Simulation summary

Compound, Case, Theory, Remark, Result
α-cristobalite SiO2(101) with a single-silanol density of 4.9 nm⁻², "reaction Sn-O-H* + TiCl4 → Sn-O-TiCl3* + HCl (next cycle's ligand exchange; following O-H* + SnCl4 → O-SnCl3* + HCl and then O-SnCl3* + H2O → O-SnCl2(OH)* + HCl and then O-SnCl2(OH)* + H2O → O-SnCl(OH)2* + HCl and then O-SnCl(OH)2* + H2O → O-Sn(OH)3* + HCl; the grafted Sn is bonded to one O and one OH of the surface), 1.63 nm² cell", HSE06-D3(BJ)//r²SCAN+rVV10, the starting surface has a lower form, "calculated thin-slab band gap including surface states before the reaction 6.18 eV; E_HOMO − E_vac of the slab before the reaction step -8.82 eV; vacuum-aligned lowest empty level of the slab before the surface reaction -2.64 eV; calculated E_gap (thin slab, incl. surface states, TS) 3.77 eV; calculated thin-slab Eg including surface states after reaction and desorption of any gaseous byproduct 5.38 eV; E_HOMO (slab, vs. vacuum, after reaction, any gas product removed) -8.88 eV"
β-Si3N4(10-10) surface with 4.5 NH2 groups and 4.5 NH groups per nm², "etch step (*N)2Si(OH)2 + H2O(g) + H2O(g) → (*N)Si(OH)3 + *NH + H2O(g) (H2O breaking the Si-N back bond, with a second H2O as the proton's relay; once the site has reacted with 1 H2O), 1.32 nm² cell", HSE06-D3(BJ)//r²SCAN+rVV10, -, "calculated band gap of the thin slab before the reaction step, including surface states 4.92 eV; E_HOMO − E_vac of the slab before reaction -5.86 eV; LUMO level of the slab before the etch step (E_vac = 0) -0.94 eV; calculated electronic gap of the thin slab model at the TS geometry, counting surface states 4.58 eV; calculated Eg (thin slab with surface states, after the step, any gaseous product desorbed) 4.75 eV; highest occupied eigenvalue of the reacted slab, referenced to the vacuum level, with no gas-phase products present -5.63 eV"
dimerized Si(100)-(2×1) with one terminal Si-H bond per dimer atom, "etch step Br2(g) → Br (on a further Si and a further Si) + Br (on a further Si), with the surface's Si-Si parted (the first reaction of Br2 near the Si-Si back bond of (*Si)2SiBr2; once the site has reacted with 1 HBr), 1.18 nm² cell", HSE06-D3(BJ)//r²SCAN+rVV10, "its k-points omit Γ, so the gap may be too wide", "calculated band gap of the thin slab before the reaction step, including surface states 2.16 eV; E_HOMO − E_vac of the slab before reaction -5.67 eV; LUMO level of the slab before the etch step (E_vac = 0) -3.51 eV; calculated electronic gap of the thin slab model at the TS geometry, counting surface states 1.54 eV; calculated band gap of the thin slab with adsorbed products, including surface states 1.92 eV"